Compound  Space group  Case  Theory  Remark  Result
bixbyite indium sesquioxide  -  N interstitial, charge 0, spin 1/2, about C1 symmetry, nucleus: In with 5 O at 2.12 to 2.24 Å and 1 N at 2.16 Å, 2.16 Å from the atom with the most spin  r2SCAN on HSE06 geometries  -  ¹¹⁵In nuclear quadrupole coupling constant -194 MHz; site spin magnetisation (Voronoi-cell integration) 0.005 electrons
indium gallium zinc oxide (InGaZnO4)  P2/m  vacancy–Ga complex (Vac_Zn–Ga_Zn), Ga and Zn ordered in rows, charge 0, spin 1/2, about Cs symmetry, nucleus: In with 6 O at 2.13 to 2.24 Å, 2.22 Å from the atom with the most spin, mean of 2 alike  HSE06  this charge is never the stable one  ¹¹⁵In nuclear quadrupole coupling constant 188 MHz; EFG asymmetry parameter η 0.62; site spin magnetisation (Voronoi-cell integration) -0.006 electrons; integrated s spin density inside the atomic PAW sphere -0.007 electrons; integrated p spin density inside the atomic PAW sphere -0.006 electrons; integrated d spin density inside the atomic PAW sphere 0.003 electrons